Within transition-state theory on HSE06-D3(BJ)//r2SCAN+rVV10, the reaction O-H* + HfCp(NMe2)3 → O-Hf(C5H5)(NMe2)2* + HNMe2 (HfCp(NMe2)3 = (cyclopentadienyl)tris(dimethylamido)hafnium) at a full inhibitor layer of butanoic acid (bound by nPrCOOH + OH* → C4H7O2* + H2O; 5.0 per nm²), less one molecule per cell, on amorphous HfO2 film surface with an areal OH density of 6.7/nm² (1.19 nm² cell, gas at 10 Pa) (remark: not checked against measurements; a surface atom is drawn up, over an unknown barrier; an unconfirmed saddle; one patch of a glass that a learned potential made; with estimated vibrations) is found to have a log10 of the net rate per site in s⁻¹, ignoring competing reactions (150 °C) of -17.1, a log10 of the net rate per site in s⁻¹, ignoring competing reactions (250 °C) of -14.8 and a log10 of the net rate per site in s⁻¹, ignoring competing reactions (350 °C) of -13.1.
Within transition-state theory on optB88-vdW//r2SCAN+rVV10, the reaction EtSH → C2H5S* + H* (by C-H scission; EtSH = ethanethiol) on clean molybdenum (110) surface (1.12 nm² cell, gas at 10 Pa) (remark: r2SCAN+rVV10 missed its lab check on sticking probabilities; with estimated vibrations) is found to have a log10 of the rate constant of the reaction from the adsorbed state in s⁻¹ (250 °C) of 6.3.
Within r²SCAN, the asymmetric 43.1° grain boundary (3 -15 5)/(13 -9 3) (Σ37) in CsCl-type NiAl (remark: not checked against measurements) is found to have a grain boundary energy of 1.38 J/m².
Within r2SCAN+rVV10//rev-vdW-DF2, the CH3C(O)CHC(CH2)O* + O* → CH2C(O)CHC(CH2)O* + OH* step on the (0001) surface of Co (remark: not checked against measurements) is found to have a reaction energy (each species adsorbed separately) of -0.16 eV.
Within rev-vdW-DF2, an ordered monolayer of the phosphonic acid C18H39O3P (R-PO(OH)2 → RPO3H* + H*, R = octadecyl, H* on a surface anion) on bare Cu2O(111) (3.23 molecules per nm², 1 per cell) (remark: this kind of calculation missed its lab check; a non-stoichiometric surface may be more stable; includes a rearrangement of the surface) is found to have a monolayer thickness (from the uncoated surface's top atom to the molecules', not counting H) of 16.7 Å.
Within HSE, F on O's site in amorphous In-Ga oxide (In:Ga = 1:5) (at an O site originally bonded to Ga at 1.85 Å, Ga at 1.90 Å, Ga at 1.91 Å) (remark: a learned potential made the glass; not checked against measurements; one site in one model) is found to have a transition level below conduction band (+1/-1) of -0.01 eV.
A Cl atom (bonded to Si; one of 2 alike) of intact adsorbed SiCl4 on bare (001) surface of C54-TiSi2 (coverage 0.64 per nm²) was studied in PBEsol ΔSCF on r2SCAN+rVV10 geometries (remark: not checked against measurements; the thin slab distorts; the surface is metastable, as it has a lower form; at best metastable, as a reacted form is lower; a charge-transfer final state, so the main line may lie higher), where its core-level Cl 2p3/2 binding-energy shift (relative to Cl bonded to Si in gaseous SiCl4, after adding the adsorbate-free surface's work function) equals -1.96 eV.
Within r²SCAN, an additional tungsten atom in the amorphous Cu50Ta50 matrix (relaxed from the largest voids, mean over sites) (remark: a learned potential made the glass) is found to have a Bader charge of W (at the easiest hop's saddle) of -0.47 e, a Bader volume of W (at the easiest hop's saddle) of 18.4 Å³, a magnetic moment of W (at the easiest hop's saddle) of 0.0 μB and a distance from W to its nearest atom (at the easiest hop's saddle) of 2.44 Å.
Within RPBE//rev-vdW-DF2, the reaction Al(EtCp)Cl* → Al(EtCp)* + Cl* on Al-terminated RuAl(100) is found to have an activation barrier from the adsorbed reactant of 0.16 eV.
Within r2SCAN+rVV10, bis(cyclopentadienyl)ruthenium adsorbed on a full inhibitor layer of ethanol (bound by EtOH → C2H5O* + ½ H2; 6.7 per nm²), less one molecule per cell, on pristine (100) surface of TiN (1.78 nm² cell) (remark: not checked against measurements; its electronic state is in doubt) is found to have a molecular adsorption energy (negative if bound) of -0.76 eV.
Within ωB97M-V//ωB97X-D3(BJ), the gas-phase ligand exchange Al(CH3CH(CH3)O)(CH3)2 + BH3 → AlH(CH3CH(CH3)O)(CH3) + BH2CH3 (remark: not checked against measurements) is found to have a reaction enthalpy at 298 K of -11.4 kJ/mol, a Gibbs energy of reaction at 100 °C and 1 bar of -14.0 kJ/mol, a Gibbs energy of reaction at 200 °C and 1 bar of -15.0 kJ/mol, a Gibbs energy of reaction at 300 °C and 1 bar of -16.0 kJ/mol and a Gibbs energy of reaction at 400 °C and 1 bar of -17.0 kJ/mol.
Within r2SCAN-D4/SMD//B3LYP-D4 with 12 explicit outer waters, the aqueous hydrolysis step [GeF2(OH)3]⁻ + H2O → [GeF2(OH)4]²⁻ + H⁺ (remark: the same calculation in ωB97M-V/SMD missed its lab check; the method's mean absolute error on like measurements is 2.6 log units) is found to have a pKa at 25 °C of 7.5.
Within HSE06//r2SCAN+rVV10, the removal of one surface atom as GaBr3(g) on rearranged form of amorphous InGaZnO4 with OH, after replacing 6.9 OH per nm² by Br (1.16 nm² cell) (remark: not checked against measurements; a rebuilt layer, which a real surface needn't reach; an upper bound; one patch of a glass that a learned potential made) is found to have a removal energy (at the easiest site found, with any ligands taken from the surface) of 2.25 eV.
polar orthorhombic ZrO2 (space group 29) with cation-site Zn at 3.12% and compensating O vacancies on 1.56% of the O sublattice ((111) film at +2% biaxial strain, one quasi-random Zr31ZnO63 cell) was studied in GGA-PBEsol (remark: not checked against measurements), where its lattice constant a equals 5.304 Å, its lattice constant b equals 5.090 Å and its lattice constant c equals 5.109 Å.
Within r²SCAN, interstitial He in fcc Ir (space group Fm-3m) (in the lowest form on its migration path) (remark: the same calculation in PBEsol missed its lab check) is found to have a lowest principal value of the elastic dipole (positive if it expands the crystal) of 12.0 eV, a middle principal value of the elastic dipole (positive if it expands the crystal) of 17.0 eV and a highest principal value of the elastic dipole (positive if it expands the crystal) of 24.0 eV.
AsH3 on Ru(0001) precovered with 0.25 ML O in hcp sites, (2×2) cell (coverage 0.99 per nm², intact) was studied in r2SCAN+rVV10 (remark: at best metastable, as a reacted form is lower in r2SCAN+rVV10), where its shortest bond from adsorbate As to surface Ru equals 2.44 Å and its largest change in As-H bond length on adsorption equals -0.011 Å.
Within ωB97M-V//ωB97X-D3(BJ), the gas-phase dissociation n-C4F9⁻ → CF3CF2CF2CF⁻ + F (parent molecule: nonafluorobutyl radical) (remark: not checked against measurements) is found to have a dissociation energy at 0 K of 4.76 eV.
Within r²SCAN, L21 LuAu2In (r2SCAN structure) is found to have a mean Fermi velocity of 10.3 ×10⁵ m/s.
the Ge–H bond-breaking reaction between HF and the Ge(GeH3)F2–H cluster model of Ge in water (3 further explicit waters, etchant at 1 mol/L, associative path) was studied in ωB97M-V/C-PCM//B3LYP-D4 (remark: this method missed its lab check), where its Gibbs energy of the reactant complex relative to the separated reactants (25 °C) equals 35.1 kJ/mol, its Gibbs energy of the first transition state relative to the separated reactants (Ge-F forms and H transfer, 25 °C) equals 29.8 kJ/mol, its Gibbs energy of the intermediate relative to the separated reactants (adduct, 25 °C) equals 33.6 kJ/mol, its Gibbs energy of the second transition state relative to the separated reactants (Ge-H breaks and H transfer, 25 °C) equals 118.8 kJ/mol and its Gibbs energy of the product complex relative to the separated reactants (25 °C) equals -9.8 kJ/mol.
the gas-phase reaction Mo(NMe2)6 + H2O → Mo(NMe2)5(OH) + HNMe2 was studied in r2SCAN-D4//PBE0-D3(BJ) (remark: not checked against measurements), where its reaction enthalpy at 298 K equals -21.3 kJ/mol.
lanthanum-doped wurtzite GaN (8.33% of cation sites) ((0001) film at +3% biaxial strain, one quasi-random Ga44La4N48 cell, uniform polarization reversal through the layered hexagonal structure) was studied in GGA-PBEsol (remark: the same calculation in r2SCAN+rVV10 missed its lab check; real films switch at far lower fields), where its intrinsic coercive field from the path's steepest slope (forward) equals 30.5 MV/cm and its intrinsic coercive field from the path's steepest slope (backward) equals 30.3 MV/cm.
Within r2SCAN on HSE06 geometries, Cd on Si's site in diamond cubic Si (space group Fd-3m) (charge -1, spin 1/2, about Cs symmetry, nucleus: Si with 4 Si at 2.35 to 2.36 Å, 6.07 Å from the atom with the most spin, mean of 2 alike) (remark: sensitive to the k-mesh) is found to have a net spin on the atom (in its Voronoi cell) of 0.026 electrons.
A Pd_i center in 2H-tungsten disulfide (space group P63/mmc) (with the pure elements as reservoirs) was studied in rev-vdW-DF2 with HSE06 band edges (remark: a lower state may be missing; not checked against measurements), where its formation energy with Fermi level in mid gap equals 1.46 eV and its most stable charge with Fermi level in mid gap equals 0.00 e.
Within r2SCAN+rVV10, a surface Ga atom (bonded to 3 As, and to S of the adsorbate; 0.4 Å below the adsorbate-free surface's top heavy atom) beside intact adsorbed EtSH on bare GaAs(110) (coverage 0.74 per nm²) is found to have a shortest bond length Ga-As of 2.44 Å, a longest bond length Ga-As of 2.45 Å and a bond length Ga-S (to the adsorbate) of 2.50 Å.
Cp adsorbed on Si-terminated CoSi2(111) precovered with 16.1 Si per nm² (1.12 nm² cell) was studied in optB88-vdW//rev-vdW-DF2 (remark: the same calculation in rev-vdW-DF2 missed its lab check on clean surfaces), where its formation energy (against CH4(g) and H2(g)) equals 5.07 eV and its change in adsorption energy from the clean surface (positive if weaker) equals -0.39 eV.
Within ωB97M-V/SMD//B3LYP-D4, the third intermediate in the aqueous cleavage of the Si-O bond of Si(OSiH3)2F-OSiH3 (a cluster model of SiO2) by NH3 (3 further explicit waters, etchant at 1 mol/L, associative path; at this point: adduct) is found to have a Si-O Wiberg bond order (bond to the leaving group) of 0.59, an intrinsic atomic orbital charge on the central Si of 1.84 e, an intrinsic atomic orbital charge on the leaving O of -1.03 e and a Si-N Wiberg bond order (new bond) of 0.44.
Within r2SCAN on r2SCAN+rVV10 geometries, one H2O molecule in vitreous SiO2 (remark: the same calculation in r2SCAN+rVV10 missed its lab check on average over such films; a learned potential made the glass; in some cells what the saddle joins is unconfirmed, or the barrier is only a lower bound for its path, or the gas only turns or shifts at the saddle, or one of the path's saddles is unconfirmed, so the barrier may be too low, or the top is approximate, as no saddle converged, or a lower path may be missing) is found to have a barrier to permeation (highest point of the easiest path through the glass, relative to the free gas, median over 5 cells) of 0.31 eV and a barrier to diffusion (highest point of the easiest path through the glass, relative to the lowest site, median over 5 cells) of 0.63 eV.
Within rev-vdW-DF2, Rh(EtCp)(cod) adsorbed on Rh(211) (cod: 1,5-cyclooctadiene) (remark: some starts fell apart, so it may be short-lived) is found to have a zero-point energy change on adsorption of -0.18 eV, a net Bader charge on the adsorbate of -0.21 e, a work function change on adsorption (one adsorbate per 1.78 nm²) of -0.96 eV and a highest harmonic wavenumber of the adsorbate of 3024 cm-1.
The initial uptake of Ge2H6 with no inhibitor on bare Si(100), with buckled dimers (p(2×2)) versus dried amorphous SiO2, with strained, exposed Si and 1.4 free OH per nm² (precursor at 10 Pa) was studied in transition-state theory on r2SCAN+rVV10 (no better than guessing on published processes) (remark: this method missed its lab check on sticking probabilities; first steps on ideal surfaces, not a film's selectivity; one patch of a glass that a learned potential made; the limits are for a further step that takes 1 s or no time; the slab has a lower form; this approach missed its lab check on selectivity), where its lower limit of log10 of the uptake rate on bare Si over that on dried SiO2 (400 °C) equals 6.2, its lower limit of log10 of the uptake rate on bare Si over that on dried SiO2 (500 °C) equals 5.8, its lower limit of log10 of the uptake rate on bare Si over that on dried SiO2 (600 °C) equals 4.4, its upper limit of log10 of the uptake rate on bare Si over that on dried SiO2 (400 °C) equals 9.5, its upper limit of log10 of the uptake rate on bare Si over that on dried SiO2 (500 °C) equals 9.0 and its upper limit of log10 of the uptake rate on bare Si over that on dried SiO2 (600 °C) equals 9.7.
Within PBE0-D3(BJ)/SMD//B3LYP-D4, Si–O bond cleavage in SiF3-OGe(OH)3 (a cluster model of SiGe oxide) by HF and H3O⁺ in aqueous solution (3 further explicit waters, etchant at 1 mol/L, its parts already together, associative path) (remark: this method missed its lab check; the change with temperature is unreliable) is found to have a log10 of the Eyring rate per bond in s⁻¹ (80 °C, 1 mol/L of preassociated etchant) of 5.1.
A C_B center in cubic boron arsenide (space group F-43m) was studied in HSE, where its distance from the C atom to its nearest neighbour, As (charge 0) equals 2.05 Å and its displacement of the C atom from the lattice site (charge 0) equals 0.00 Å.
aniline adsorbed on bare MgO(100) (coverage 0.71 per nm², intact) was studied in r2SCAN+rVV10, where its deformation energy of the surface equals 0.07 eV, its deformation energy of the adsorbate equals 0.02 eV, its interaction energy of the deformed adsorbate and surface equals -1.04 eV and its nonlocal dispersion term of the adsorption energy equals -0.39 eV.